Calculated properties

the gas-phase silylation Zr(N(CH3)2)4 + Si2H6 → Zr(N(CH3)2)3(SiH3) + SiH3N(CH3)2 / ωB97X-D3(BJ) / Zr–Si internuclear separation for the new bond in the first-listed product 2.74 Å / Mayer bond order of the new Zr-Si bond in the first product 0.88 / q_Zr (Hirshfeld, product 1) 0.56 e / d(Si–N) of the new bond in the second product 1.72 Å / BO_Mayer(Si–N) of the new bond in product 2 1.11 / Hirshfeld charge of the silicon atom in the second product 0.34 e